Calculated properties

| Formula | Symmetry | Method | Remark | Net moment [μB/atom] |
|---|---|---|---|---|
| K₂S₃ | Cmc2₁ | r2SCAN+rVV10 | - | 0.00 |
| BaIn2Pb2 | I4/mmm | PBEsol | - | 0.00 |
| Bi₂K₂SrZn | R3̄m | HSE06 | - | 0.00 |
| MoO₆Sc₂ | P3̄1m | r2SCAN+rVV10 | - | 0.00 |
| BaLa₂Se₄ | I4̄2d | r2SCAN+rVV10 | - | 0.00 |
| CsGe₄Pt₄ | I4/m | r2SCAN | - | 0.00 |
| ordered Hf₀.₅Zr₀.₅ | P4/mmm | r2SCAN | - | 0.00 |
| CeNi₂ | I4/mmm | PBE | - | 0.00 |
| Ag₇Li | Fm3̄m | r2SCAN | - | 0.00 |
| F₂GaH₂N | Imm2 | HSE06+D3 | - | 0.00 |
| AuCrS₄ | P2/m | HSE06 | - | 0.00 |
| AsRbZn | P6₃/mmc | r2SCAN+rVV10 | - | 0.00 |
| ordered HgSe₀.₅S₀.₅ | P4̄m2 | r2SCAN+rVV10 | - | 0.00 |
| AgCdLuSe₃ | Imm2 | PBEsol | - | 0.00 |
| BiGaMg₂Te₂ | P6₃/mmc | optB86b-vdW | - | 0.00 |
| Li3CoMoO5 | P-1 | r2SCAN+U | the magnetic order is undecided | 0.00 |
| LiMg₂Ni₂Sb₂ | R3m | r2SCAN | - | 0.00 |
| B2 YIr | Pm-3m | r2SCAN | the magnetic order is undecided | 0.00 |
| As₂Li₂Sr₂Te | R3̄m | PBE | - | 0.00 |
| AsRbSe₂ | C2/m | HSE06 | - | 0.00 |
| CN₂OZr₄ | Pmmm | PBE | - | 0.00 |
| GeS2 | P42/nmc | r2SCAN+rVV10 | - | 0.00 |
| HLiO | I4̄2d | r2SCAN | - | 0.00 |
| BeO₄Pb₂Tl₂ | C2 | r2SCAN | - | 0.00 |
| zinc-blende GaN | F-43m | r2SCAN | - | 0.00 |
| CNa₄O₄ | I4̄2m | HSE06 | - | 0.00 |
| RhRuSb₂ | P2₁/c | r2SCAN | - | 0.00 |
| Br₂Si | Cmcm | r2SCAN+D4 | - | 0.00 |
| KPtB | P-6m2 | r2SCAN | - | 0.00 |
| SiYbZn | P6₃/mmc | r2SCAN | - | 0.00 |
| CaF₂₇Lu₆Rb₇ | Immm | r2SCAN | - | 0.00 |
| Au₃Bi₂Hg | R3̄m | r2SCAN | - | 0.00 |